DFT results

Mo at the Σ9 (221)[1-10] symmetric tilt grain boundary in fcc Ir, substituting for Ir 3.7 Å from the boundary plane, one solute atom per 0.89 nm² by r2SCAN (remark: this method missed its lab check) -> segregation energy from a substitutional site in bulk Ir (negative if bound) -0.20 eV
Mo at the coincidence interface of Ir(111) with N-terminated wurtzite AlN(000-1), substituting on the most open Ir site, one solute atom per 0.77 nm², matched at 4:3 surface cells, rotated by 30°, AlN strained by 1% and 1% by r2SCAN (remark: not checked against measurements; an idealized interface, with no sites tried inside the AlN) -> segregation energy from a substitutional site in bulk Ir (negative if bound) 0.29 eV